First-principles data

RPBE//r2SCAN+rVV10 predicts that the etch step (*O)3Si(OSi(CH3)3) + HCl(g) → (*O)3SiCl + Si(CH3)3(OH)(g) (HCl replacing OSi(CH3)3) on silylated a-SiO₂ (OSiMe3: 2.1 nm⁻², OH: 2.1 nm⁻²) (four-coordinate Si site, Si-O = 1.59/1.61/1.65/1.65 Å in the initial state, 1.59 Å bond dissociates, 1.45 nm² periodic cell) (remark: r2SCAN+rVV10 missed its lab check on barriers; a higher saddle may lie on the way; one patch of a glass that a learned potential made; one site of one small amorphous model; the saddle covers only a later part of the step) has an activation barrier (from the adsorbed state) of 1.88 eV and a transition-state energy (relative to the separated reactants) of 1.73 eV.